PBE predicts that FeCo2Pt in Fm-3m has a theoretical density of 12.10 g/cm³, an average nearest-neighbor distance of 2.543 Å, a lattice constant a of 5.872 Å and a mean bond length between the Pt site and its 8 nearest neighbours of 2.543 Å.